TaC (No. 225), dissolved Ge, rich conditions defined by equilibrium with the elemental solids or by vacancy formation energies falling to zero, other intermetallic or compound phases disregarded; optB86b-vdW on r²SCAN geometries (remark: not checked against measurements); equilibrium activation energy for diffusion by the interstitial mechanism, relative to its most stable site (Ta-rich limit) 8.69 eV; equilibrium activation energy for diffusion by the interstitial mechanism, relative to its most stable site (C-rich limit) 9.28 eV
CoSi$_2$ (No. 225), dissolved Ti, rich conditions defined by equilibrium with the elemental solids or by vacancy formation energies falling to zero, other intermetallic or compound phases disregarded; r²SCAN (remark: not checked against measurements); equilibrium activation energy for diffusion by the interstitial mechanism, relative to its most stable site (Co-rich limit) 3.24 eV; equilibrium activation energy for diffusion by the interstitial mechanism, relative to its most stable site (Si-rich limit) 3.24 eV
Ti$_5$Si$_3$ (No. 193), dissolved Na, rich conditions defined by equilibrium with the elemental solids or by vacancy formation energies falling to zero, other intermetallic or compound phases disregarded; PBEsol on r²SCAN geometries (remark: not checked against measurements); equilibrium activation energy for diffusion by the interstitial mechanism, relative to its most stable site (Ti-rich limit) 1.30 eV; equilibrium activation energy for diffusion by the interstitial mechanism, relative to its most stable site (Si-rich limit) 2.65 eV
Hf (No. 194), dissolved Co; RPBE on r²SCAN geometries (remark: the same calculation in r2SCAN missed its lab check; this route is in doubt); equilibrium interstitial diffusion activation energy Q, measured from its lowest-energy site 0.63 eV